Calculated properties

compound & space group & case & method & mean nearest-neighbor separation [Å] & vertical distance between the film's topmost and bottommost nuclei [Å] & minimum nearest-neighbour distance [Å] \\
\hline
Nb4 Ru1 & C2/m & (001) face, 8.5 Å film & DFT (r2SCAN) & 2.671 & 7.441 & 2.635 \\
ordered PtGe$_{0.5}$Si$_{0.5}$ & Pmma & (100) face, 7.3 Å film & DFT-PBEsol & 2.455 & 5.181 & 2.445 \\